First-principles data

- trigonal Ta$_5$Mo intermetallic [P$\bar{3}$m1, trigonal], (10$\bar{1}$0) face, 8.0 Å thick film: DFT (LDA) density of states within about 0.2 eV of the Fermi energy 1.241 states/eV per atom
- TiRh2Sn [I4/mmm], (100) surface, 6.1 Å film: DFT-PBEsol density of states within about 0.2 eV of the Fermi energy 0.910 states/eV per atom
- H2V2O5 [C2/m], (100) surface, 17.9 Å film: GAM density of states within about 0.2 eV of the Fermi energy 0.409 states/eV per atom, spin polarisation near the Fermi level 100 %, maximum spin magnetic moment on a single atom 1.317 μB
- trigonal ScHf$_3$C$_2$S$_2$ [P3m1, trigonal]: DFT-HSE06 density of states within about 0.2 eV of the Fermi energy 0.281 states/eV per atom